First-principles data

* RbAgC2 (P4/mmm): DFT-HSE06 calculated E_gap 3.68 eV
* HgPbTe2 (P4/mmm): SCAN+rVV10 calculated E_gap 0.00 eV
* orthorhombic Ge1 La1 Pt2 (Cmcm, #63), (1 0 0) surface, t_film = 10.2 Å: r²SCAN+rVV10 calculated E_gap 0.00 eV
* tetragonal Al1 Pd1 Rh1 Zn1 (P4mm, #99), (1 1 0) surface, t_film = 4.3 Å: BEEF-vdW calculated E_gap 0.00 eV